Simulation summary

formula & space group & method & refractive index at 589 nm (along b) & refractive index at 589 nm (at 9° from a) & refractive index at 589 nm (nearly perpendicular to the ab plane) \\
\hline
Ca₂BiF & P2₁/c & r2SCAN+rVV10 shifted to the HSE06 gap & 3.53 & 3.46 & 3.89 \\